compound & space group & system & theory & result \\
\hline
W2S3Se & R3m & R3m order with 5% unlike pairs & rVV10 & calculated smallest direct gap 1.609 eV \\
tetragonal Ba2CdO3 & I4/mmm & - & GGA-PBEsol & average volume per atom 18.5 Å³ per atom \\